## Sc$_2$Mn$_2$Sn$_2$C (C2/m)
r2SCAN meta-GGA results
elastic constant C$_{44}$: 60.0 GPa
elastic constant C$_{55}$: 16.8 GPa
elastic constant C$_{66}$: 54.5 GPa
elastic constant C$_{15}$: -3.7 GPa
elastic constant C$_{25}$: 10.5 GPa
elastic constant C$_{35}$: -0.2 GPa

## SiI$_2$Br (C2/m)
r²SCAN+rVV10 shifted to the HSE06 gap results
direct optical absorption onset E$_{onset}$ at 1 μm⁻¹: 4.14 eV
theoretical absorption threshold measured from the band-gap energy: 0.16 eV
direct optical absorption onset E$_{onset}$ at 10 μm⁻¹: 4.33 eV
α$_{dir}$(589 nm): 0.00 per μm
theoretical maximum power conversion efficiency of a 0.5 μm thick solar cell from direct absorption: 0.0 %

## Fr$_3$Ca$_2$Cl$_7$ (I4/mmm)
r²SCAN+rVV10 results
Ca-site V$_{zz}$: -0.31 ×10²¹ V/m²
asymmetry parameter of the electric field gradient at Ca: 0.00
modulus of the calcium nuclear quadrupole coupling e²Qq/h: 0.307 MHz
maximum calcium nuclear quadrupole resonance (NQR) frequency: 0.066 MHz

## Ca2PtGa6 (P-3m1)
r2SCAN meta-GGA results
width of the hyperbolic region: 0.00 eV
absorptive part ε$_2$ of the interband dielectric function averaged from 800 to 2500 nm: 52

## Na$_2$Sb$_4$O$_7$ (C2/c)
r²SCAN shifted to the HSE06 gap results
refractive index nearly perpendicular to (100) at a wavelength of 589 nm: 1.94
refractive index at 589 nm at 7° to the c axis: 2.03
refractive index n$_b$ at 589 nm: 2.04

## Na4LiCo3O8 (C2/m)
r²SCAN+U results
enthalpy of formation: -1.49 eV per atom

## Y5Sc4 (I4/mmm)
r2SCAN meta-GGA results
mean net atomic charge of Sc from Bader analysis: 0.10 e

## Fr3MnH6 (Fm-3m)
r2SCAN meta-GGA results
ε″ (interband, 0.5 eV): 10
ε″ (interband, 0.75 eV): 3.3
ε″ (interband, 1 eV): 0.00
ε″ (interband, 1.25 eV): 0.03
ε″ (interband, 1.5 eV): 0.06
ε″ (interband, 2 eV): 0.53